Crystal & Space group & Theory & min. NN distance for Ba [Å] \\
\hline
BaSe$_3$ & C2/m & r²SCAN & 3.394 \\